First-principles data

We ran HSE on FeHf₂N [P6₃/mmc, #194] and found that its total magnetic moment per atom is 0.3 μB/atom.
We ran DSH on VCdBr4 [C2/m] (spins parallel) and found that its total magnetic moment per atom is 0.5 μB/atom.
We ran HSE on TiOsFeAl [F-43m] (+1.2% biaxial strain in the (001) plane) and found that its total magnetic moment per atom is 0.7 μB/atom.
When paramontroseite VO2 [Pnma] (-2% uniaxial strain along [001]) is calculated with HSE, the total magnetic moment per atom is 0.3 μB/atom.